Simulation summary

Calculations on the complex formed by a substitutional F impurity at the O site and a substitutional Li impurity at the Ga site in monoclinic gallium oxide (charge -1, on the O site with 3 Ga at 1.84 to 1.94 Å and the Ga site with 4 O at 1.84 to 1.87 Å, atom: Li with 3 O at 1.84 to 1.90 Å and 1 F at 1.98 Å, part of the defect) with r2SCAN yield a ground-state Bader charge of Li of 0.85 e. Calculations on lithium interstitial in amorphous Ni60Nb40 (relaxed from the largest voids, site-averaged) with r2SCAN (remark: a learned potential made the glass) yield a Bader charge of Li at the transition state of the easiest hop of 0.80 e, a Bader volume of Li at the transition state of the easiest hop of 2.7 Å³, a magnetic moment on Li at the transition state for the lowest-energy-barrier hop of 0 μB and a Li nearest-neighbor distance in the transition state of the easiest hop of 2.19 Å. With r2SCAN, we obtain for lithium interstitial in amorphous W39Si23N38 (relaxed from the largest voids, site-averaged) (remark: a learned potential made the glass) a Bader charge of Li at the transition state of the easiest hop of 0.88 e, a Bader volume of Li at the transition state of the easiest hop of 3.2 Å³, a magnetic moment on Li at the transition state for the lowest-energy-barrier hop of 0 μB and a Li nearest-neighbor distance in the transition state of the easiest hop of 1.95 Å. Calculations on vacancy-mediated Li diffusion in zirconium diboride (P6/mmm, #191) (substitutional on the Zr site, paired with V_Zr) with r2SCAN yield a net atomic charge of Li from Bader analysis, lowest-energy state of 0.88 e, a magnetic moment of the lithium atom in the minimum-energy configuration of 0 μB, a defect relaxation volume in the ground state of -6.1 Å³, a shortest Li-B distance in the lowest-energy state of 2.52 Å and a shortest Li-Zr distance in the lowest-energy state of 3.14 Å.